DFT results

wz-AlN with a cation-site Er concentration of 8.33% (fully relaxed, single Al$_{44}$Er$_4$N$_{48}$ SQS, single domain) was studied in DFT (LDA) (remark: not checked against measurements), where its e33 piezoelectric coefficient equals 1.84 C/m2, its e31 piezoelectric coefficient equals -0.71 C/m2, its e15 piezoelectric coefficient equals -0.36 C/m2 and its e$_{31}$,f equals -1.43 C/m2.
wurtzite GaN with Zn on 12.5% of the cation sites and compensating vacancies on 4.17% of the N sites (stress-free, one quasi-random Ga42Zn6N46 cell, single domain) was studied in DFT (PBEsol) (remark: not checked against measurements), where its e33 piezoelectric coefficient equals 0.75 C/m2, its e31 piezoelectric coefficient equals -0.44 C/m2, its e15 piezoelectric coefficient equals -0.29 C/m2 and its e$_{31}$,f equals -0.64 C/m2.
Within hybrid DFT (HSE06), polar o-HfO$_2$ with 6.25% of the cations replaced by Be and 3.12% of the O sites left vacant as compensation (at zero stress, single quasirandom Hf$_{30}$Be$_2$O$_{62}$ supercell without domain walls, tensor axes: 1 long axis, 3 along P (P = 0 in fluorite)) (remark: not checked against measurements) is found to have an e33 piezoelectric coefficient of -1.11 C/m2, an e31 piezoelectric coefficient of -1.71 C/m2, an e32 piezoelectric coefficient of -1.23 C/m2, an e15 piezoelectric coefficient of -0.11 C/m2 and an e24 piezoelectric coefficient of 0.64 C/m2.
Within r2SCAN+rVV10, polar o-Hf$_{0.5}$Zr$_{0.5}$O$_2$ with 6.25% of the cations replaced by Sr and 3.12% of the O sites left vacant as compensation (at zero stress, single quasirandom Hf$_{15}$Zr$_{15}$Sr$_2$O$_{62}$ supercell without domain walls, tensor axes: 1 long axis, 3 along P (P = 0 in fluorite)) (remark: not checked against measurements) is found to have an e33 piezoelectric coefficient of -1.47 C/m2, an e31 piezoelectric coefficient of -1.22 C/m2, an e32 piezoelectric coefficient of -1.85 C/m2, an e15 piezoelectric coefficient of -0.27 C/m2 and an e24 piezoelectric coefficient of 0.53 C/m2.
wurtzite AlN with Nd on 33.3% of the cation sites (stress-free, one quasi-random Al32Nd16N48 cell, single domain) was studied in DFT (r2SCAN) (remark: not checked against measurements), where its e33 piezoelectric coefficient equals 1.40 C/m2, its e31 piezoelectric coefficient equals -0.77 C/m2, its e15 piezoelectric coefficient equals -0.58 C/m2 and its e$_{31}$,f equals -1.40 C/m2.
polar o-HfO$_2$ with 6.25% of the cations replaced by Sc and 1.56% of the O sites left vacant as compensation ((001) film, +3% biaxial strain, Hf$_{30}$Sc$_2$O$_{63}$ SQS cell, single domain, axis 1 = long axis, axis 3 ∥ P (fluorite reference)) was studied in r2SCAN+rVV10 (remark: not checked against measurements), where its e33 piezoelectric coefficient equals -2.34 C/m2, its e31 piezoelectric coefficient equals -3.83 C/m2, its e32 piezoelectric coefficient equals -2.07 C/m2, its e15 piezoelectric coefficient equals -0.76 C/m2 and its e24 piezoelectric coefficient equals 0.25 C/m2.
Within DFT (r2SCAN), wz-AlN with a cation-site Gd concentration of 33.3% (film orientation (0001), +2% biaxial strain, single quasi-random Al$_{32}$Gd$_{16}$N$_{48}$ supercell, mono-domain) (remark: not checked against measurements) is found to have an e33 piezoelectric coefficient of 2.08 C/m2, an e31 piezoelectric coefficient of -0.63 C/m2, an e15 piezoelectric coefficient of -0.29 C/m2 and an e$_{31}$,f of -1.66 C/m2.
wurtzite AlN with In on 8.33% of the cation sites ((0001) film at -2% biaxial strain, one quasi-random Al44In4N48 cell, single domain) was studied in DFT (PBEsol) (remark: not checked against measurements), where its e33 piezoelectric coefficient equals 1.16 C/m2, its e31 piezoelectric coefficient equals -0.74 C/m2, its e15 piezoelectric coefficient equals -0.50 C/m2 and its e$_{31}$,f equals -1.05 C/m2.
Within DFT (r2SCAN), wz-AlN with a cation-site Y concentration of 33.3% (film orientation (0001), +1% biaxial strain, single quasi-random Al$_{32}$Y$_{16}$N$_{48}$ supercell, mono-domain) (remark: not checked against measurements) is found to have an e33 piezoelectric coefficient of 2.19 C/m2, an e31 piezoelectric coefficient of -0.73 C/m2, an e15 piezoelectric coefficient of -0.33 C/m2 and an e$_{31}$,f of -1.89 C/m2.
Within DFT (PBEsol), polar o-HfO$_2$ with 6.25% of the cations replaced by Er and 1.56% of the O sites left vacant as compensation ((001) film, -2% biaxial strain, Hf$_{30}$Er$_2$O$_{63}$ SQS cell, single domain, axis 1 = long axis, axis 3 ∥ P (fluorite reference)) (remark: not checked against measurements) is found to have an e33 piezoelectric coefficient of -0.73 C/m2, an e31 piezoelectric coefficient of -0.65 C/m2, an e32 piezoelectric coefficient of -1.38 C/m2, an e15 piezoelectric coefficient of 0.02 C/m2 and an e24 piezoelectric coefficient of 0.79 C/m2.
wurtzite GaN co-doped with Zn (16.7% of cation sites) and Si (16.7% of cation sites) (film orientation (0001), -2% biaxial strain, single quasi-random Ga$_{32}$Zn$_8$Si$_8$N$_{48}$ supercell, mono-domain) was studied in DFT (r2SCAN) (remark: not checked against measurements), where its e33 piezoelectric coefficient equals 0.44 C/m2, its e31 piezoelectric coefficient equals -0.60 C/m2, its e15 piezoelectric coefficient equals -0.38 C/m2 and its e$_{31}$,f equals -0.71 C/m2.
polar o-HfO$_2$ with 6.25% of the cations replaced by Mn and 3.12% of the O sites left vacant as compensation (at zero stress, single quasirandom Hf$_{30}$Mn$_2$O$_{62}$ supercell without domain walls, tensor axes: 1 long axis, 3 along P (P = 0 in fluorite)) was studied in r2SCAN+rVV10 (remark: not checked against measurements), where its e33 piezoelectric coefficient equals -1.16 C/m2, its e31 piezoelectric coefficient equals -1.32 C/m2, its e32 piezoelectric coefficient equals -1.38 C/m2, its e15 piezoelectric coefficient equals -0.19 C/m2 and its e24 piezoelectric coefficient equals 0.53 C/m2.
wurtzite GaN co-doped with Li (8.33% of cation sites) and Hf (16.7% of cation sites) (fully relaxed, single Ga$_{36}$Hf$_8$Li$_4$N$_{48}$ SQS, single domain) was studied in hybrid DFT (HSE06) (remark: not checked against measurements), where its e33 piezoelectric coefficient equals 1.54 C/m2, its e31 piezoelectric coefficient equals -0.40 C/m2, its e15 piezoelectric coefficient equals -0.26 C/m2 and its e$_{31}$,f equals -1.02 C/m2.
Within DFT (PBEsol), polar o-Hf$_{0.5}$Zr$_{0.5}$O$_2$ with 6.25% of the cations replaced by Lu and 1.56% of the O sites left vacant as compensation ((111) film, +2% biaxial strain, Hf$_{15}$Zr$_{15}$Lu$_2$O$_{63}$ SQS cell, single domain, axis 1 = long axis, axis 3 ∥ P (fluorite reference)) (remark: not checked against measurements) is found to have an e33 piezoelectric coefficient of -1.15 C/m2, an e31 piezoelectric coefficient of -2.03 C/m2, an e32 piezoelectric coefficient of -1.69 C/m2, an e15 piezoelectric coefficient of -0.31 C/m2 and an e24 piezoelectric coefficient of 0.76 C/m2.
Within DFT (LDA), wz-AlN with Zr and compensating vacancies on 6.25% and 2.08% of the cation lattice sites, respectively (film orientation (0001), +3% biaxial strain, single quasi-random Al$_{44}$Zr$_3$N$_{48}$ supercell, mono-domain) (remark: not checked against measurements) is found to have an e33 piezoelectric coefficient of 3.03 C/m2, an e31 piezoelectric coefficient of -0.55 C/m2, an e15 piezoelectric coefficient of -0.13 C/m2 and an e$_{31}$,f of -2.22 C/m2.
Within r2SCAN+rVV10, wurtzite GaN co-doped with Mg (8.33% of cation sites) and Si (8.33% of cation sites) (film orientation (0001), -2% biaxial strain, single quasi-random Ga$_{40}$Mg$_4$Si$_4$N$_{48}$ supercell, mono-domain) (remark: not checked against measurements) is found to have an e33 piezoelectric coefficient of 0.57 C/m2, an e31 piezoelectric coefficient of -0.64 C/m2, an e15 piezoelectric coefficient of -0.43 C/m2 and an e$_{31}$,f of -0.78 C/m2.
polar o-Hf$_{0.5}$Zr$_{0.5}$O$_2$ with 6.25% of the cations replaced by Sr and 3.12% of the O sites left vacant as compensation ((111) film, -2% biaxial strain, Hf$_{15}$Zr$_{15}$Sr$_2$O$_{62}$ SQS cell, single domain, axis 1 = long axis, axis 3 ∥ P (fluorite reference)) was studied in DFT (PBEsol) (remark: not checked against measurements), where its e33 piezoelectric coefficient equals -1.46 C/m2, its e31 piezoelectric coefficient equals -0.31 C/m2, its e32 piezoelectric coefficient equals -1.77 C/m2, its e15 piezoelectric coefficient equals 0.07 C/m2 and its e24 piezoelectric coefficient equals 0.69 C/m2.
Within DFT (PBEsol), wurtzite GaN with Ca on 12.5% of the cation sites and Hf on 12.5% of the cation sites (stress-free, one quasi-random Ga36Ca6Hf6N48 cell, single domain) (remark: not checked against measurements) is found to have an e33 piezoelectric coefficient of 1.33 C/m2, an e31 piezoelectric coefficient of -0.47 C/m2, an e15 piezoelectric coefficient of -0.27 C/m2 and an e$_{31}$,f of -1.06 C/m2.
wurtzite AlN with Ca on 8.33% of the cation sites and Si on 8.33% of the cation sites ((0001) film at 0% biaxial strain, one quasi-random Al40Ca4Si4N48 cell, single domain) was studied in r2SCAN+rVV10 (remark: not checked against measurements), where its e33 piezoelectric coefficient equals 1.52 C/m2, its e31 piezoelectric coefficient equals -0.53 C/m2, its e15 piezoelectric coefficient equals -0.37 C/m2 and its e$_{31}$,f equals -1.04 C/m2.
polar o-HfO$_2$ with 3.12% of the cations replaced by Ni and 1.56% of the O sites left vacant as compensation (at zero stress, single quasirandom Hf$_{31}$NiO$_{63}$ supercell without domain walls, tensor axes: 1 long axis, 3 along P (P = 0 in fluorite)) was studied in DFT (LDA) (remark: not checked against measurements), where its e33 piezoelectric coefficient equals -1.31 C/m2, its e31 piezoelectric coefficient equals -1.12 C/m2, its e32 piezoelectric coefficient equals -1.25 C/m2, its e15 piezoelectric coefficient equals -0.14 C/m2 and its e24 piezoelectric coefficient equals 0.67 C/m2.
wurtzite GaN co-doped with Li (2.08% of cation sites) and Zr (4.17% of cation sites) (fully relaxed, single Ga$_{45}$Zr$_2$LiN$_{48}$ SQS, single domain) was studied in DFT (PBEsol) (remark: not checked against measurements), where its e33 piezoelectric coefficient equals 0.92 C/m2, its e31 piezoelectric coefficient equals -0.45 C/m2, its e15 piezoelectric coefficient equals -0.29 C/m2 and its e$_{31}$,f equals -0.72 C/m2.
wurtzite Al$_{0.75}$Sc$_{0.25}$N co-doped with Mg (4.17% of cation sites) and Si (4.17% of cation sites) (fully relaxed, single Al$_{32}$Sc$_{12}$Si$_2$Mg$_2$N$_{48}$ SQS, single domain) was studied in DFT (r2SCAN) (remark: not checked against measurements), where its e33 piezoelectric coefficient equals 2.18 C/m2, its e31 piezoelectric coefficient equals -0.68 C/m2, its e15 piezoelectric coefficient equals -0.27 C/m2 and its e$_{31}$,f equals -1.79 C/m2.
Within r2SCAN+rVV10, polar o-Hf$_{0.5}$Zr$_{0.5}$O$_2$ with 6.25% of the cations replaced by Gd and 1.56% of the O sites left vacant as compensation ((001) film, +3% biaxial strain, Hf$_{15}$Zr$_{15}$Gd$_2$O$_{63}$ SQS cell, single domain, axis 1 = long axis, axis 3 ∥ P (fluorite reference)) (remark: not checked against measurements) is found to have an e33 piezoelectric coefficient of -2.49 C/m2, an e31 piezoelectric coefficient of -3.90 C/m2, an e32 piezoelectric coefficient of -2.39 C/m2, an e15 piezoelectric coefficient of -0.74 C/m2 and an e24 piezoelectric coefficient of 0.28 C/m2.
wz-BeO with a cation-site Zn concentration of 50% (fully relaxed, single Be$_{24}$Zn$_{24}$O$_{48}$ SQS, single domain) was studied in r2SCAN+rVV10 (remark: not checked against measurements), where its e33 piezoelectric coefficient equals 1.15 C/m2, its e31 piezoelectric coefficient equals -0.45 C/m2, its e15 piezoelectric coefficient equals -0.30 C/m2 and its e$_{31}$,f equals -0.90 C/m2.